Simulation summary

## Sn2(BF4)F3 in P21/c
r2SCAN+rVV10 results
magnetic moment: 0.00 μB per atom

## KAgTe in #62
r2SCAN+rVV10 results
magnetic moment: 0.00 μB per atom

## MgZr16As15 in #229
r²SCAN results
magnetic moment: 0.00 μB per atom

## SmCo4B in #191
r²SCAN results
remark: 4f moments left out; the magnetic order is undecided
magnetic moment: 0.73 μB per atom
measured: saturation moment per atom = 0.633 μB (CeCo4B type, 4.2 K)

## K3YSi2O7 in P63/mmc
r²SCAN results
magnetic moment: 0.00 μB per atom

## Na3CuCl4 in #31
r²SCAN results
magnetic moment: 0.00 μB per atom

## CuPtO2 in #53
r²SCAN results
magnetic moment: 0.00 μB per atom

## Ti8C3N in #166
r²SCAN results
magnetic moment: 0.00 μB per atom

## Sc2ZrO in #65
r²SCAN results
magnetic moment: 0.00 μB per atom

## Ga2TeSe2 in I41md
r2SCAN+rVV10 results
magnetic moment: 0.00 μB per atom

## Cs2NaVO4 in #11
r²SCAN results
magnetic moment: 0.00 μB per atom

## Ti2V2O7 in #12
r2SCAN+U results
magnetic moment: 0.00 μB per atom